First-principles data

| formula | symmetry | system | lab value | functional | remark | result |
|---|---|---|---|---|---|---|
| BaLuTe2Br | P4/mmm | - | - | DFT-HSE06 | - | ρ 5.806 g/cc; average nearest-neighbor distance 3.044 Å; lattice parameter along the a axis 5.875 Å; lattice constant c 5.365 Å; mean Br-site bond distance (CN = 2) 2.683 Å |
| Hf2MoSi2 | C2/m | - | - | DFT-PBEsol | - | ρ 10.12 g/cc; average nearest-neighbor distance 2.511 Å; lattice parameter along the a axis 10.87 Å; b-axis length 3.577 Å; lattice constant c 9.802 Å; conventional unit cell angle β 118.7 deg |
| KCoSe2 | C2/c | - | - | DFT-PBEsol | not the ground state | ρ 4.449 g/cc; average nearest-neighbor distance 2.518 Å; lattice parameter along the a axis 6.959 Å; b-axis length 11.07 Å; lattice constant c 5.390 Å; conventional unit cell angle β 113.1 deg |
| KTaF6 | P42/mcm | - | - | DFT-r2SCAN | - | ρ 4.138 g/cc; average nearest-neighbor distance 1.994 Å; lattice parameter along the a axis 5.264 Å; lattice constant c 9.673 Å; mean K-site bond distance (CN = 4) 2.602 Å |
| BaSn2Te3 | P-3m1 | ordered P-3m1 structure with 17% unlike-atom pairs | - | DFT-HSE06 | - | ρ 5.857 g/cc; average nearest-neighbor distance 3.278 Å; lattice parameter along the a axis 4.648 Å; lattice constant c 22.96 Å |
| CrS | P63/mmc | - | density = 4.85 g/cm³ (hexagonal), a = 3.455, c = 5.766 Å (NiAs type) | DFT-PBEsol | not the ground state | ρ 5.205 g/cc; average nearest-neighbor distance 2.376 Å; lattice parameter along the a axis 3.355 Å; lattice constant c 5.502 Å; mean Cr-site bond distance (CN = 6) 2.376 Å |
| Hf6SnBi2 | P-6 | - | - | DFT-r2SCAN | - | ρ 13.01 g/cc; average nearest-neighbor distance 2.913 Å |
| Mg4SSeTe2 | P-4m2 | - | - | DFT-PBEsol | - | ρ 3.375 g/cc; average nearest-neighbor distance 2.599 Å; lattice parameter along the a axis 4.340 Å; lattice constant c 12.11 Å; mean Mg-site bond distance (CN = 4) 2.650 Å |
| MnSnS4 | P2/m | spins alternating (010) planes | - | r2SCAN+rVV10 | - | ρ 4.038 g/cc; average nearest-neighbor distance 2.412 Å |
| K3Ba6SbP2O3 | C2/m | - | - | DFT-HSE06 | - | ρ 4.478 g/cc; average nearest-neighbor distance 2.785 Å; lattice parameter along the a axis 12.81 Å; b-axis length 7.497 Å; lattice constant c 9.060 Å; conventional unit cell angle β 92.07 deg |
| LaOsAl4 | Pmma | - | - | DFT-r2SCAN | - | ρ 6.237 g/cc; average nearest-neighbor distance 2.625 Å; lattice parameter along the a axis 7.814 Å; b-axis length 4.196 Å; lattice constant c 7.099 Å; mean Os-site bond distance (CN = 8) 2.576 Å |
| CaAu4P2 | Cmmm | - | - | DFT-r2SCAN | - | ρ 11.49 g/cc; average nearest-neighbor distance 2.528 Å; lattice parameter along the a axis 4.301 Å; b-axis length 13.97 Å; lattice constant c 4.283 Å; mean distance between the Au site and its first-shell neighbors 2.850 Å |
| VAg2 | Cmcm | - | - | DFT-PBEsol | - | ρ 9.254 g/cc; b-axis length 4.930 Å; lattice constant c 4.647 Å |
| LiNaBi2S4 | P2/m | - | - | DFT-PBEsol | - | ρ 5.386 g/cc; average nearest-neighbor distance 2.797 Å; lattice parameter along the a axis 6.874 Å; b-axis length 3.978 Å; lattice constant c 6.889 Å; conventional unit cell angle β 109.5 deg |
| LiHSe | Pmc21 | - | - | DFT-PBEsol | - | ρ 2.722 g/cc; average nearest-neighbor distance 1.853 Å; lattice parameter along the a axis 6.366 Å; b-axis length 4.081 Å; lattice constant c 8.163 Å; mean distance between the Se site and its first-shell neighbors 1.487 Å |
| NbTa2Fe3 | P4/mmm | - | - | DFT-PBEsol | - | ρ 12.41 g/cc; average nearest-neighbor distance 2.611 Å; lattice parameter along the a axis 3.025 Å; lattice constant c 9.097 Å; mean Nb-site bond distance (CN = 8) 2.642 Å |
| Ga4SbBi3 | P-43m | - | - | DFT-r2SCAN | - | ρ 6.834 g/cc; average nearest-neighbor distance 2.707 Å; lattice parameter along the a axis 6.297 Å; mean Sb-site bond distance (CN = 4) 2.687 Å |
| CaCoNiSi2 | I-4m2 | - | - | DFT-PBEsol | - | ρ 4.836 g/cc; average nearest-neighbor distance 2.420 Å; lattice parameter along the a axis 3.878 Å; lattice constant c 9.765 Å; mean Si-site bond distance (CN = 5) 2.320 Å |
| Sb3Se4 | P63/m | - | - | DFT-r2SCAN | - | ρ 5.666 g/cc; average nearest-neighbor distance 2.805 Å; lattice parameter along the a axis 10.82 Å; lattice constant c 3.938 Å; mean Sb-site bond distance (CN = 8) 3.227 Å |
| Ni4RhAl5 | P4/mmm | - | - | DFT-r2SCAN | - | ρ 6.515 g/cc; average nearest-neighbor distance 2.492 Å; lattice parameter along the a axis 2.891 Å; lattice constant c 14.41 Å; mean Rh-site bond distance (CN = 12) 2.673 Å |
| La2PdAuO6 | R-3 | - | - | DFT-r2SCAN | - | ρ 8.364 g/cc; average nearest-neighbor distance 2.130 Å; lattice parameter along the a axis 5.907 Å; lattice constant c 13.35 Å; mean Au-site bond distance (CN = 6) 2.184 Å |
| C2H9N4O4As | Cc | - | - | HSE06+D3 | - | ρ 2.060 g/cc; average nearest-neighbor distance 1.162 Å; lattice parameter along the a axis 6.588 Å; b-axis length 6.766 Å; lattice constant c 16.58 Å; conventional unit cell angle β 95.83 deg |
| Pb3Zn3SeTe5 | Cm | - | - | DFT-PBEsol | - | ρ 6.885 g/cc; average nearest-neighbor distance 2.682 Å; lattice parameter along the a axis 18.45 Å; b-axis length 4.331 Å; lattice constant c 9.583 Å; conventional unit cell angle β 104.8 deg |
| SrCaFeGeO6 | P4/nmm | - | - | DFT-PBEsol | - | ρ 5.435 g/cc; average nearest-neighbor distance 2.036 Å; lattice parameter along the a axis 5.350 Å; lattice constant c 7.520 Å |
| BaBi2S6 | P-31m | - | - | DFT-r2SCAN | - | ρ 4.571 g/cc; average nearest-neighbor distance 2.686 Å; lattice parameter along the a axis 6.728 Å; lattice constant c 6.929 Å; mean S-site bond distance (CN = 2) 2.623 Å |
| Ag2HgPbS2Te2 | C2 | - | - | DFT-r2SCAN | - | ρ 6.589 g/cc; average nearest-neighbor distance 2.605 Å; lattice parameter along the a axis 13.81 Å; b-axis length 6.152 Å; lattice constant c 6.218 Å; conventional unit cell angle β 115.9 deg |
| Ga2O3 | Pnma | - | Ga2O3 (α, R-3c): density = 6.48 g/cm³ (293 K) | DFT-HSE06 | - | ρ 5.087 g/cc; average nearest-neighbor distance 1.864 Å; lattice parameter along the a axis 5.564 Å; b-axis length 2.922 Å; lattice constant c 15.05 Å; mean distance between the Ga site and its first-shell neighbors 2.158 Å |
| Cu3GaTe4 | I-42m | - | - | DFT-r2SCAN | - | ρ 6.143 g/cc; average nearest-neighbor distance 2.555 Å; lattice parameter along the a axis 5.910 Å; lattice constant c 11.93 Å; mean Cu-site bond distance (CN = 4) 2.545 Å |
| Ti2ZrSnS8 | P2/m | - | - | r2SCAN+rVV10 | - | ρ 3.656 g/cc; average nearest-neighbor distance 2.463 Å; lattice parameter along the a axis 5.822 Å; b-axis length 7.104 Å; lattice constant c 6.173 Å; conventional unit cell angle β 90.39 deg |
| Mn3Pt2PdNi2 | Pmmm | - | - | DFT-PBEsol | - | ρ 12.30 g/cc; average nearest-neighbor distance 2.604 Å; lattice parameter along the a axis 3.573 Å; b-axis length 3.821 Å; lattice constant c 7.704 Å; mean Mn-site bond distance (CN = 12) 2.652 Å |
| YGa2Sb | P4/mmm | - | - | DFT-PBEsol | - | ρ 6.850 g/cc; average nearest-neighbor distance 3.087 Å; lattice parameter along the a axis 4.456 Å; lattice constant c 4.274 Å; mean Y-site bond distance (CN = 12) 3.108 Å |
| CoNi3Mn2 | P3m1 | - | - | DFT-PBEsol | - | ρ 9.225 g/cc; average nearest-neighbor distance 2.415 Å; lattice parameter along the a axis 2.441 Å; lattice constant c 12.03 Å; mean Mn-site bond distance (CN = 12) 2.434 Å |